DFT results

According to r2SCAN, SnMn₃ (space group P6₃/mmc) ((0001)-plane biaxial strain: +1.6%) has a net magnetization of 2.09 μ_B/atom.
According to PBEsol+U, a two-dimensional (2D) nanosheet of CrCoCl₆ (uniaxial Δa/a0 = +4%, with a the shortest lattice vector) (remark: doubtful: the run may have ended in a false, metastable or unconverged electronic or spin state) has a net magnetization of 0.62 μ_B/atom.
At the PBEsol level, MnSe (space group Cmc2₁) (ε_[010] = +1%, uniaxial) shows a net magnetization of 0.00 μ_B/atom.
According to PBE, Ni₆PtMn (space group Fm3̄m) (ε_[001] = +1.5%, uniaxial) has a net magnetization of 0.91 μ_B/atom.
According to SCAN, AlRuLa₂O₆ (space group Fm3̄m) has a net magnetization of 0.10 μ_B/atom.
At the PBE level, spinel V₂MgO₄ (space group Fd3̄m) (remark: not the ground state) shows a net magnetization of 0.57 μ_B/atom.
According to PBE, MnCuAs (space group Pmm2) (+1% (001) biaxial strain, out-of-plane dimension fixed) has a net magnetization of 0.97 μ_B/atom.
According to r2SCAN, Sn₂FeMn₅ (space group Amm2) (at the lattice parameters of Mn₅FeGe₂) has a net magnetization of 2.36 μ_B/atom.